First-principles data

DFT (r2SCAN) gives HfTiO4 [P-421m] (-0.5% biaxial strain in the (001) plane) a mean atomic volume of 11.3 Å³/atom.

DFT (PBEsol) predicts that Ba2RhZnSe6 [Fm-3m, No. 225] has a spin polarization near the Fermi level of -11.02 % and a maximum site-projected spin moment of 0.429 μ_B.

DFT (PBEsol) predicts that MgPb2Zn3Te6 [P3m1, No. 156] has a formation energy from the elements of -0.33 eV atom⁻¹.

B1WC predicts that SrMg2As2O8 [R-3, No. 148] has a calculated band gap Eg of 5.26 eV.

DFT (LDA) predicts that CClN [Pmmn, No. 59] (remark: doubtful) has a direction-averaged hole mass mh (harmonic mean) of 2.833 m₀.

DFT (r2SCAN) gives BaScSiF [P4/nmm] a GH of 23.72 GPa, an E_Hill of 60.29 GPa, a C11 of 93.23 GPa, a C12 of 22.44 GPa and a C13 of 32.14 GPa.

optB88-vdW predicts that Cd5Sn3 [P4/mmm] has a formation energy from the elements of 0.07 eV atom⁻¹.

hybrid DFT (HSE06) predicts that Ta2W2Ir [I4/mmm] has a lowest zone-center optical phonon frequency (negative if imaginary) of 99.01 cm⁻¹.

DFT (PBEsol) predicts that Hf2Ge [I4/mcm, No. 140] has a mean atomic volume of 18.8 Å³/atom.

DFT (r2SCAN) predicts that WSTe [F-43m, No. 216] has a D(E) averaged from about 0.4 eV below to about 0.4 eV above EF of 0.641 states/eV per atom.

SevenNet-l3i5 (machine-learned potential) predicts that Ba5Pt2Sn [I4/mcm, No. 140] has a mean atomic volume of 38.2 Å³/atom.

optB88-vdW predicts that Ge2STe [R3m, No. 160] ((0001)-plane biaxial strain: +1.5%) has a lowest zone-center optical phonon frequency (negative if imaginary) of 53.23 cm⁻¹.

LAK gives Al2B6N5P3 [P3m1] (+2% uniaxial strain along [1-100], other dimensions held) a calculated minimum direct band gap of 1.271 eV.

WC predicts that vanadium digermanide [I4/mmm, No. 139] has a mean atomic volume of 14.4 Å³/atom.

DFT (r2SCAN) gives OsGe [P213] a formation energy from the elements of 0.10 eV atom⁻¹.

hybrid DFT (HSE06) gives Au2AsPS8 [P-4] (remark: doubtful: it includes the strain energy of another functional's geometry) a formation energy from the elements of 0.08 eV atom⁻¹.

DFT (PBEsol) gives Ce2CuO4 [I4/mmm, No. 139] a mean atomic volume of 12.9 Å³/atom.

SCAN+rVV10 gives Au3Ga [Pnma, No. 62] a D(E) averaged from about 0.4 eV below to about 0.4 eV above EF of 0.236 states/eV per atom.

hybrid DFT (HSE06) gives BaSrNi2Zn2Ge4 [C222, No. 21] (at a pressure of 12 GPa) a calculated band gap Eg of 0.00 eV.

DFT (r2SCAN) gives BeSn2ZnTe4 [C2/m, No. 12] ((001)-plane biaxial strain: -1%) a D(E) averaged from about 0.2 eV below to about 0.2 eV above EF of 0.257 states/eV per atom.

N12-SX gives KNaMnH6 [F-43m, No. 216] a magnetic moment per atom of 0.33 μ_B/atom.

CHGNet 0.3.0 (machine-learned potential) gives wurtzite CdSe [P63mc] (+2.25% shear strain between [11-20] and [0001]) an E(ε) − E(0) of 0.342 meV/atom and a shearing stress (τ) of 0.214 GPa.

mBEEF predicts that TaP [P-6m2] has a formation energy from the elements of -0.88 eV atom⁻¹.

DFT (LDA) gives Ta2Ru [P-3m1, No. 164] a D(E) averaged from about 0.2 eV below to about 0.2 eV above EF of 0.421 states/eV per atom.

DFT (PBEsol) predicts that NbV2W9 [Immm] has a D(E) averaged from about 0.4 eV below to about 0.4 eV above EF of 0.447 states/eV per atom.

PBEsol+DMFT predicts that TaW2Ru [Fm-3m, No. 225] has a maximum dynamically screened moment of a d shell in the paramagnetic state of 0.140 μ_B, a largest instantaneous d-shell magnetic moment of 1.572 μ_B and a quasiparticle mass enhancement factor m*/mb of 1.063.

PBEsol0 predicts that La3CuSnSe7 [P6_3, No. 173] ((0001)-plane biaxial strain: -1%) has a calculated band gap Eg of 2.88 eV.

DFT (r2SCAN) predicts that Mo2WPt6Cu3 [Cmmm, No. 65] ((001)-plane biaxial strain: +1%) has a lattice parameter a of 3.954 Å, a b-axis lattice constant of 11.84 Å, a c-axis lattice parameter of 7.390 Å, a volumetric mass density of 16.67 g/cc, an average nearest-neighbor distance of 2.684 Å and a minimum distance from W to its nearest neighbors of 2.736 Å.

DFT (PBEsol) predicts that MoPdSi [Pnma] has a mean atomic volume of 14.1 Å³/atom.

r2SCAN+D3(BJ) gives C4H9NO2Se [P-1, No. 2] (uniaxially strained by -1% along [010]) a d_max from Se to its first coordination shell of 1.468 Å and an avg. transverse strain εT of 0.331 %.

DFT (PBEsol) gives Y2AsSb [P3m1] a D(E) averaged from about 0.4 eV below to about 0.4 eV above EF of 0.221 states/eV per atom and a ΔE relative to the P63/mmc configuration of 35.16 meV/atom.

GAM gives MoRu4Ge3 [I4/mmm, No. 139] a mean atomic volume of 14.0 Å³/atom.